optB88-vdW//rev-vdW-DF2 predicts that the reaction CH3CH2I* → CH3CHI* + H* on Ir(111) precovered with 2.5 Me-amd per nm² (1.61 nm² cell, Me-amd: N,N'-dimethylacetamidinate) (remark: the same calculation in rev-vdW-DF2 missed its lab check on clean surfaces' barriers) has a forward activation barrier from the adsorbed reactant of 1.11 eV and a reverse activation barrier from the separately adsorbed products of 1.38 eV.